{"formula": "gaseous GaClI", "case": "name: chloroiodogallium", "xc": "binary-encounter-Bethe (BEB) theory on Hartree-Fock orbitals with an ωB97M-V threshold", "remark": "not checked against measurements", "total ionisation cross section σ_ion for 70 eV electrons [Å²]": 11.1, "total ionisation cross section σ_ion for 100 eV electrons [Å²]": 10.4, "total ionisation cross section σ_ion for 200 eV electrons [Å²]": 7.91, "total ionisation cross section σ_ion for 500 eV electrons [Å²]": 4.62, "total ionisation cross section σ_ion for 1000 eV electrons [Å²]": 2.83}
{"formula": "a-InGaZnO4 cooled at a rate of 270 × 10¹² K/s", "case": "In atom (bonded to 5 O; 2.97 Å from the defect) at an O vacancy holding one H (charge -1; as H on metal; the missing O was bonded to 2 In and 2 Ga; nearest metals Ga at 2.1 Å, In at 2.4 Å, Ga at 2.4 Å, In at 2.8 Å and In at 3.2 Å)", "xc": "r²SCAN", "remark": "such values missed their lab check, which had only other elements; a learned potential made the glass; it may ionize in a larger cell; metals trap two of the electrons, and in HSE06 such forms are almost never as stable as charge +1; includes a lasting rearrangement of the glass", "nuclear quadrupole interaction constant C_Q(¹¹⁵In) [MHz]": 223, "quadrupole asymmetry parameter η": 0.84}
{"formula": "reaction WBr5(g) + 9/2 SiH3CH3(g) → WSi2(s) + 5/2 SiBr2(g) + 27/4 H2(g) + 9/2 CH3(g), per WBr5 consumed", "xc": "r2SCAN+rVV10//rev-vdW-DF2", "remark": "this method missed its lab check, putting depositions too far uphill", "ΔE_el for the reaction [eV]": 9.18, "Gibbs reaction energy at 200 °C, all gases at 1 bar each [eV]": 3.27, "Gibbs reaction energy at 300 °C, all gases at 1 bar each [eV]": 2.21, "Gibbs reaction energy at 400 °C, all gases at 1 bar each [eV]": 1.14}
{"formula": "indium-doped wurtzite Ga0.75Sc0.25N (16.7% of cation sites)", "case": "cell relaxed to zero stress, single Ga28Sc12In8N48 SQS, all units switched together via the layered hexagonal phase", "xc": "HSE06 on r2SCAN+rVV10 geometries", "remark": "not checked against measurements", "polarisation switching barrier [meV per formula unit]": 255.4}